compound, case, functional, remark, "removal energy (at the easiest site found, with any ligands taken from the surface) [eV]"
"Si(110), with one H on each top Si atom, after replacing 4.8 H per nm² by Cl", "removal of one surface atom as SiCl2(g), 1.25 nm² cell", RPBE//r2SCAN+rVV10, not checked against measurements; an upper bound, 3.60
"hydroxylated anatase TiO2(001) with 4.7 singly coordinated OH per nm², after adsorbing 6.2 HCl per nm²", "removal of one surface atom as H2O(g), lateral cell area of 1.28 nm²", RPBE//r2SCAN+rVV10, not checked against measurements; an upper bound, -0.04
"reconstructed, F-bearing fluorinated monoclinic ZrO2(-111) surface with 6.0 HF adsorbed per nm²", "removal of one surface atom as ZrF4(g), lateral cell area of 1.33 nm²", rev-vdW-DF2//r2SCAN+rVV10, "not checked against measurements; a rebuilt layer, which a real surface needn't reach; an upper bound", 2.06
"monolayer MoS2, after adsorbing 5.7 H per nm²", "removal of one surface atom as H2S(g), 1.40 nm² cell", HSE06//r2SCAN+rVV10, "not checked against measurements; an upper bound; this coverage is unstable against its neighbours, or a lower structure was missed", -1.95
"hydroxylated monoclinic HfO2(-111) at 2.3 terminal and 2.3 bridging OH per 100 Å², after adsorbing 3.1 HF per 100 Å²", "removal of one surface atom as H2O(g), lateral cell area of 1.31 nm²", RPBE//r2SCAN+rVV10, not checked against measurements; an upper bound, 0.42
"initially bare Si0.5Ge0.5(100), with buckled dimers (p(2×2)), after adsorbing 6.5 HCl per nm²", "removal of one surface atom as SiCl4(g), lateral cell area of 1.23 nm²", HSE06//r2SCAN+rVV10, "not checked against measurements; a rebuilt layer, which a real surface needn't reach; an upper bound; one random arrangement of the alloy", 1.98
initially clean Cu(100) after adsorption of 7.9 N atoms per nm², "removal of one surface atom as Cu(g), lateral cell area of 1.01 nm²", rev-vdW-DF2//r2SCAN+rVV10, not checked against measurements; an upper bound, 3.98
initially clean Al(100) after adsorption of 9.4 Cl atoms per nm², "removal of one surface atom as AlCl(g), lateral cell area of 1.27 nm²", rev-vdW-DF2//r2SCAN+rVV10, "not checked against measurements; a rebuilt layer, which a real surface needn't reach; an upper bound", 2.05
"initially bare AlN(10-10), after adsorbing 4.3 HBr per nm²", "removal of one surface atom as AlBr3(g), 0.93 nm² cell", HSE06//r2SCAN+rVV10, not checked against measurements; an upper bound, 6.58
"RuAl(110) surface carrying 12.0 adsorbed iodine atoms per nm², with no adsorbates beforehand", "removal of one surface atom as RuI4(g), lateral cell area of 1.00 nm²", RPBE//r2SCAN+rVV10, "not checked against measurements; a rebuilt layer, which a real surface needn't reach; an upper bound; r2SCAN+rVV10's magnetism here may be an artefact", 0.39
"initially bare InP(110), after adsorbing 6.1 HBr per nm²", "removal of one surface atom as InBr3(g), 1.47 nm² cell", RPBE//r2SCAN+rVV10, "not checked against measurements; a rebuilt layer, which a real surface needn't reach; an upper bound", 0.45
initially bare amorphous Al2O3 surface at an adsorbed HF coverage of 2.7 nm⁻², "removal of one surface atom as AlF3(g), lateral cell area of 1.11 nm²", rev-vdW-DF2//r2SCAN+rVV10, "not checked against measurements; a rebuilt layer, which a real surface needn't reach; an upper bound; one patch of a glass that a learned potential made", 4.84
initially clean Mo(110) after adsorption of 3.6 N atoms per nm², "removal of one surface atom as Mo(g), lateral cell area of 0.84 nm²", RPBE//r2SCAN+rVV10, not checked against measurements; an upper bound, 6.67
"initially bare Ge(100), with buckled dimers (p(2×2)), after adsorbing 4.7 Br per nm²", "removal of one surface atom as GeBr2(g), 1.28 nm² cell", RPBE//r2SCAN+rVV10, not checked against measurements; an upper bound, 1.72
WZ-ZnO(10-10) (clean surface + 8.9 H_ads per nm²), "removal of one surface atom as H2O(g), lateral cell area of 1.34 nm²", rev-vdW-DF2//r2SCAN+rVV10, not checked against measurements; an upper bound, 1.47
"initially clean, siloxane-terminated α-quartz SiO2(0001) surface after adsorption of 2.8 HCl molecules per nm²", "removal of one surface atom as SiCl4(g), lateral cell area of 1.44 nm²", r2SCAN+rVV10, "not checked against measurements; a rebuilt layer, which a real surface needn't reach; an upper bound", 6.05
"TiN(100) surface carrying 8.4 adsorbed oxygen atoms per nm², with no adsorbates beforehand", "removal of one surface atom as Ti(g), lateral cell area of 0.71 nm²", RPBE//r2SCAN+rVV10, "not checked against measurements; a rebuilt layer, which a real surface needn't reach; an upper bound; the slab may be too thin", 9.24